Relaxed structures from a DFT study of interstitial O in Ga3AlAs4 (P-43m)

They can include metastable forms and reference structures, such as a clean host or a free molecule. Learned potentials proposed many of the starting structures, and made any amorphous part.

A periodic cell (Al6As24Ga18O, charge -2), relaxed in DD-RSH-CAM with forces of up to 0.45 eV/Å left:
49
Lattice="-5.6712 -5.6712 5.6712 -5.6712 5.6712 5.6712 -5.6712 0 -11.3425" pbc="T T T"
As -7.079 1.394 -7.123
As -9.837 -1.503 -7.002
Al -11.298 -0.048 -5.697
Al -5.64 -0.014 -5.714
Ga -8.519 2.752 -5.687
Ga -8.276 -3.064 -5.475
As -4.234 1.392 -4.271
As -10.053 -4.238 -4.248
As -7.098 -1.29 -4.245
As -9.948 1.389 -4.249
Ga -11.298 2.902 -2.861
Ga -11.331 -2.76 -2.771
Ga -8.572 -0.019 -2.76
Ga -2.873 -0.048 -2.812
Ga -5.661 2.753 -2.824
As -12.748 1.424 -1.589
As -4.351 -1.494 -1.499
As -9.846 4.342 -1.495
As -15.581 -1.408 -1.407
As -7.079 1.386 -1.38
As -7.107 -4.234 -1.301
As -10.078 -1.269 -1.265
Ga -8.576 -2.759 -0.007
Al -5.633 -0.042 -0.013
Al -0.038 0.011 -0.022
Ga -8.488 2.895 -0.046
Al -11.645 0.307 0.304
As -12.758 -1.583 1.412
As -7.061 -1.432 1.421
As -1.43 -1.406 1.388
O -12.708 1.361 1.36
As -9.755 1.422 1.411
As -4.256 1.405 1.418
As -7.065 4.263 1.428
Ga -13.968 0.187 2.614
Ga -11.536 2.614 2.607
Ga -5.664 2.83 2.85
Ga -5.626 -2.802 2.865
Ga -8.435 -0.003 2.854
Ga -2.87 -0.046 2.856
As -7.096 -4.254 4.212
As -9.935 -1.412 4.237
As -7.06 1.415 4.304
Ga -8.541 2.879 5.627
Ga -8.515 -2.85 5.653
Al -11.338 0.007 5.689
As -7.085 -1.431 7.055
As -9.931 1.433 7.065
Ga -8.516 -0.007 8.439

A periodic cell (Al6As24Ga18O, charge -1, net moment 1 μB), relaxed in DD-RSH-CAM with forces of up to 0.24 eV/Å left:
49
Lattice="-5.6712 -5.6712 5.6712 -5.6712 5.6712 5.6712 -5.6712 0 -11.3425" pbc="T T T"
As -7.086 1.417 -7.116
As -9.88 -1.481 -7.028
Al -11.332 -5.64 -5.676
Al -11.32 -0.037 -5.675
Al -5.704 0.026 -5.653
Ga -8.515 2.801 -5.679
Ga -8.321 -2.935 -5.603
As -9.959 1.414 -4.26
As -4.259 1.42 -4.254
As -9.912 -4.257 -4.235
As -7.147 -1.284 -4.203
Ga -11.384 2.852 -2.887
Ga -11.311 -2.8 -2.809
Ga -8.598 0.035 -2.755
Ga -2.881 -0.03 -2.819
Ga -5.696 2.807 -2.838
As -12.806 1.366 -1.592
As -4.335 -1.476 -1.473
As -7.145 -4.257 -1.38
As -7.087 1.411 -1.385
As -9.992 4.236 -1.39
As -10.047 -1.317 -1.301
Ga -8.555 -2.793 -0.005
Al -5.659 -0.028 -0.008
Ga -8.488 2.867 -0.004
Al -11.527 0.213 0.159
O -12.118 1.565 1.16
As -12.797 -1.477 1.426
As -7.064 -1.44 1.422
As -1.436 -1.377 1.376
As -4.272 1.393 1.427
As -7.083 4.275 1.43
As -9.729 1.385 1.469
Ga -11.482 2.707 2.674
Ga -5.683 2.829 2.84
Ga -5.646 -2.838 2.856
Ga -8.438 -0.074 2.917
Ga -14.193 -0.045 2.859
Ga -2.864 -0.029 2.858
As -7.098 -4.273 4.235
As -9.957 -1.438 4.277
As -7.063 1.409 4.296
As -4.26 4.256 4.253
Ga -8.533 2.864 5.638
Ga -8.518 -2.875 5.667
Al -11.374 0.02 5.666
As -9.952 1.425 7.043
As -7.084 -1.454 7.057
Ga -8.56 -0.041 8.406

A periodic cell (Al6As24Ga18O, charge +2), relaxed in DD-RSH-CAM with forces of up to 0.18 eV/Å left:
49
Lattice="-5.6712 -5.6712 5.6712 -5.6712 5.6712 5.6712 -5.6712 0 -11.3425" pbc="T T T"
As -7.175 1.375 -7.042
Ga -8.296 -2.579 -5.872
Al -5.589 0.078 -5.7
Ga -8.553 2.884 -5.653
O -10.932 -4.299 -4.275
As -6.952 -1.344 -4.268
As -9.917 1.399 -4.258
As -9.148 -4.218 -4.23
Ga -11.618 -2.89 -2.903
Ga -8.477 -0.015 -2.872
Ga -11.312 2.848 -2.87
Ga -2.83 -0.032 -2.833
Ga -5.608 2.772 -2.823
As -9.889 -1.584 -1.593
As -4.261 -1.417 -1.412
As -12.687 1.372 -1.44
As -7.077 1.389 -1.429
As -9.92 4.233 -1.4
As -15.666 -1.247 -1.23
Al -11.249 -0.088 -0.088
Ga -8.464 -2.856 -0.03
Al -5.66 0.019 0.018
Ga -8.457 2.814 0.008
Al -0.214 0.159 0.182
As -9.854 -4.255 1.402
As -12.633 -1.497 1.36
As -7.081 -1.415 1.389
As -9.88 1.353 1.354
As -7.067 4.263 1.425
As -1.485 -1.444 1.47
As -4.288 1.47 1.462
Ga -5.722 -2.866 2.82
Ga -8.482 -0.016 2.83
Ga -2.923 -0.011 2.846
Ga -11.254 2.808 2.78
Ga -5.678 2.911 2.93
Ga -13.924 -0.239 3.006
As -9.937 -1.402 4.235
As -7.152 -4.231 4.254
As -4.358 -1.413 4.259
As -12.649 1.434 4.268
As -7.095 1.422 4.266
Ga -8.574 -2.819 5.659
Al -11.299 -0.025 5.701
Al -5.707 0.029 5.702
Ga -8.528 2.824 5.665
As -7.186 -1.359 7.067
As -9.934 1.428 7.108
Ga -8.575 0.026 8.568

A periodic cell (Al6As24Ga18O, charge +1, net moment 1 μB), relaxed in DD-RSH-CAM with forces of up to 0.22 eV/Å left:
49
Lattice="-5.6712 -5.6712 5.6712 -5.6712 5.6712 5.6712 -5.6712 0 -11.3425" pbc="T T T"
As -7.137 1.413 -7.053
As -9.93 -1.431 -7.033
Ga -8.296 -2.663 -5.674
Al -5.613 0.095 -5.68
Ga -8.58 2.855 -5.676
Al -11.352 -0.001 -5.647
O -10.166 -5.088 -5.054
As -6.969 -1.28 -4.212
As -9.946 1.417 -4.245
As -9.625 -3.905 -3.958
Ga -5.621 -2.802 -2.839
Ga -8.512 0.041 -2.826
Ga -2.85 0.013 -2.838
Ga -11.363 2.832 -2.848
Ga -5.684 2.842 -2.832
Ga -11.437 -2.751 -2.703
As -9.913 -1.364 -1.372
As -4.241 -1.408 -1.404
As -12.761 1.416 -1.397
As -7.094 1.434 -1.405
As -9.958 4.281 -1.424
As -7.02 -4.172 -1.348
Al -11.341 0.037 0.028
Al -5.678 -0.009 -0.02
Ga -8.517 2.85 -0.002
Ga -8.487 -2.772 0.05
As -9.9 -4.203 1.422
As -1.475 -1.45 1.438
As -12.771 -1.41 1.389
As -9.922 1.426 1.426
As -4.257 1.375 1.382
As -7.114 4.261 1.413
As -7.059 -1.382 1.453
Ga -2.864 -0.007 2.842
Ga -5.713 2.751 2.762
Ga -5.675 -2.84 2.865
Ga -8.514 0.006 2.855
Ga -14 -0.075 3.004
As -4.321 4.151 4.155
As -7.124 -4.244 4.25
As -9.942 -1.412 4.257
As -7.096 1.397 4.276
Al -5.809 5.5 5.528
Ga -8.525 -2.832 5.681
Al -11.324 -0.026 5.713
Ga -8.529 2.811 5.679
As -7.109 -1.4 7.105
As -9.943 1.418 7.111
Ga -8.559 -0.004 8.547
